La2SeSF2 in P4mm
functional: r²SCAN shifted to the HSE06 gap
zero-frequency electronic refractive index: 2.36
optical dielectric constant: 5.55
refractive index at 589 nm: 2.49
Δn (long-wavelength limit): 0.152
optical birefringence at 589 nm: 0.205
direct absorption edge (α = 1 μm⁻¹): 2.79 eV

TiCo2Sn2 in Pmmn
functional: r²SCAN
remark: metallic, and in good metals electrons carry most of the heat
Pugh's ratio B/G: 2.01
P-wave velocity V_P: 5.26 km s⁻¹
v_t: 2.88 km s⁻¹
mean sound velocity v_m: 3.21 km s⁻¹
characteristic Debye temperature Θ: 376 K
theoretical minimum κ_L: 0.95 W/(m·K)

Ca2Ni3Ga4 in Fmmm
functional: r²SCAN
heat of formation: -0.4 eV/atom

Fe4OF6 in C2/c
functional: r²SCAN+U
largest sphere-integrated spin magnetic moment: 3.49 μB
ΔE (lowest non-altermagnetic order minus lowest altermagnetic order): -1.5 meV per magnetic atom

La5BiSb4 in R-3m
functional: r²SCAN+rVV10
reflectivity for light of wavelength 450 nm: 38 %
reflectivity for light of wavelength 550 nm: 37 %
reflectivity for light of wavelength 633 nm: 36 %
reflectivity for light of wavelength 650 nm: 35 %

half-Heusler TiNiGe in F-43m
functional: r²SCAN + spin-orbit coupling
valence-band split-off energy: 0.035 eV
valence-band spin splitting: 0.00 meV
spin splitting of the conduction band: 0.00 meV
conduction-band spin-splitting coefficient α: 0.08 eV Å

ScZrMnCo3 in R3m
functional: r²SCAN
Sc 3d electron count per atom (filled states): 1.9
centre of gravity of the occupied Sc 3d states with respect to the Fermi energy: -2.10 eV
Zr 4d electron count per atom (filled states): 3.2
centre of gravity of the occupied Zr 4d states with respect to the Fermi energy: -2.36 eV
Mn 3d electron count per atom (filled states): 5.8
centre of gravity of the occupied Mn 3d states with respect to the Fermi energy: -2.33 eV

Cs2PdAs2 in Cmcm
functional: r²SCAN+rVV10
atomic volume: 33 Å3/atom